Computed values

## wurtzite AlAs (space group P63mc)
TASK results
electron effective mass: 0.31 m_e
measured: AlAs (F-43m): electron mass 0.35 m_e (density-of-states, approximate)